At the DFT (PBEsol) level, B2NP [No. 115] (under biaxial strain of -0.8% in the (001) plane) (remark: doubtful: the gap is so narrow that the bands may be inverted) shows a hole effective mass (harmonic mean over directions) of 0.233 m0.

According to r²SCAN+rVV10, Ge3O8Sn5 [No. 44] (under biaxial strain of +1.5% in the (001) plane) has a hole effective mass (harmonic mean over directions) of 1.512 m0, an elastic strain energy of 4.629 meV per atom and a ⟨σ∥⟩ (tension positive) of 3.037 GPa.

According to DFT (PBE), C2SiZr [No. 6] (remark: doubtful: the gap is so narrow that the bands may be inverted) has a hole effective mass (harmonic mean over directions) of 0.510 m0.

At the mBJ level, ζ-niobium pentoxide shows a hole effective mass (harmonic mean over directions) of 4.913 m0.

According to DFT-LDA, MoSe3TeW [No. 156] (remark: doubtful: the gap is so narrow that the bands may be inverted) has a hole effective mass (harmonic mean over directions) of 1.202 m0.

According to DFT (PBEsol), half-Heusler lithium zinc phosphide (under biaxial strain of -2% in the (001) plane) has a hole effective mass (harmonic mean over directions) of 0.220 m0, an elastic strain energy of 6.296 meV per atom and a ⟨σ∥⟩ (tension positive) of -3.253 GPa.

At the DFT (r2SCAN) level, HfO8SiZr2 [No. 38] (in the HfZr2TiO8 lattice) (remark: doubtful) shows a hole effective mass (harmonic mean over directions) of 2.911 m0.

According to DFT (r2SCAN), 4H-zinc sulfide (under biaxial strain of +0.75% in the (0001) plane) has a hole effective mass (harmonic mean over directions) of 0.438 m0. Measurements on unstrained ZnS (phase not stated) find a hole mass of 0.59 m_e.

According to RPBE, GeN8Si2Sn3 [No. 6] (remark: doubtful) has a hole effective mass (harmonic mean over directions) of 1.614 m0.

According to DFT (PBE), CdSSe4Zn4 [No. 44] has a hole effective mass (harmonic mean over directions) of 0.277 m0.

According to DFT (PBEsol), Br3Cl3Cs3Lu [No. 160] (P = 0.5 GPa) (remark: doubtful) has a hole effective mass (harmonic mean over directions) of 2.215 m0.

At the DFT (r2SCAN) level, Mg4HfZrO8 [C2/m] (on the lattice of Mg4HfTiO8) (remark: doubtful) shows a hole effective mass (harmonic mean over directions) of 1.819 m0.

At the PBE+D3(BJ) level, Mo3WSe8 [Pmm2] (-0.75% biaxial strain in the (010) plane) shows a hole effective mass (harmonic mean over directions) of 0.959 m0, an elastic strain energy of 1.746 meV per atom and a ⟨σ∥⟩ (tension positive) of -1.728 GPa.

At the PBE+D3(BJ) level, CuGaCl4 [P2/m] (remark: doubtful) shows a hole effective mass (harmonic mean over directions) of 5.053 m0.

According to DFT (PBEsol), Ba2LaO6Ta [No. 12] (under biaxial strain of -2% in the (001) plane) (remark: doubtful) has a hole effective mass (harmonic mean over directions) of 2.843 m0.

According to DFT (PBEsol), Mg5S3SeTe [R3m] has a hole effective mass (harmonic mean over directions) of 0.447 m0.

According to revPBE, Ga2AlAs3 [Imm2] (+2% biaxial strain in the (001) plane, other dimensions held) has a hole effective mass (harmonic mean over directions) of 0.114 m0.

At the GFN1-xTB (tight binding) level, 4H-silicon carbide (ε_biax = +3% in the (0001) plane, all other strains zero) shows a hole effective mass (harmonic mean over directions) of 0.765 m0, an elastic strain energy of 31.00 meV per atom and a ⟨σ∥⟩ (tension positive) of 13.74 GPa. In experiments on unstrained SiC (4H, P63mc), the hole mass is 1 m_e (300 K).

At the DFT-LDA level, Ge2SSe [No. 38] shows a hole effective mass (harmonic mean over directions) of 0.111 m0.

According to PBEsol+D3, AlAs3Ga3P [No. 8] (under biaxial strain of +1.6% in the (010) plane) has a hole effective mass (harmonic mean over directions) of 0.134 m0.

At the DFT (PBEsol) level, Sc5InN6 [P2/m] shows a hole effective mass (harmonic mean over directions) of 0.431 m0.

At the DFT (r2SCAN) level, AlInO4Zn [No. 74] shows a hole effective mass (harmonic mean over directions) of 1.363 m0.

According to DFT (r2SCAN), LaOS [No. 64] (ε_[100] = +0.75%, uniaxial) (remark: doubtful) has a hole effective mass (harmonic mean over directions) of 0.889 m0.

According to DFT (r2SCAN), BaO6SrZr2 [No. 63] (ε_biax = +1.6% in the (001) plane, all other strains zero) (remark: doubtful) has a hole effective mass (harmonic mean over directions) of 2.054 m0.

At the rVV10 level, α-beryllium chloride (under biaxial strain of -2% in the (100) plane) shows a hole effective mass (harmonic mean over directions) of 2.834 m0, an elastic strain energy of 2.676 meV per atom and a ⟨σ∥⟩ (tension positive) of -1.016 GPa.

According to DFT (PBE), GeO2 [C2/c] (remark: doubtful) has a hole effective mass (harmonic mean over directions) of 6.432 m0.

At the DFT-LDA level, Al5As2P3 [No. 160] shows a hole effective mass (harmonic mean over directions) of 0.332 m0.

According to DFT (PBEsol), LiTlCl3 [Fm-3m] has a hole effective mass (harmonic mean over directions) of 0.509 m0.

At the DFT (PBEsol) level, Li3AsO4 [Pmn21] (-1.2% uniaxial strain along [001]) (remark: doubtful) shows a hole effective mass (harmonic mean over directions) of 2.804 m0.

At the vdW-DF-cx level, Na2H3CO4F [No. 11] (under biaxial strain of +2% in the (010) plane) (remark: doubtful) shows a hole effective mass (harmonic mean over directions) of 6.452 m0.

At the rVV10 level, Bi3GeS7Sb [No. 156] shows a hole effective mass (harmonic mean over directions) of 0.398 m0.

According to DFT (r2SCAN), wurtzite AlN [P63mc] has a hole effective mass (harmonic mean over directions) of 0.705 m0, an arithmetic mean of the Voigt and Reuss shear moduli of 134.0 GPa, a polycrystalline Young's modulus (Hill) of 332.1 GPa, an elastic stiffness constant C11 of 412.3 GPa and an elastic stiffness constant C12 of 139.8 GPa. In the lab, it shows a shear modulus of 130 GPa, a Young's modulus of 345 GPa (hexagonal), a C11 of 411 GPa (wurtzite, single crystal, Brillouin scattering) and a C12 of 148.5 GPa (single crystal, ultrasonic pulse-echo).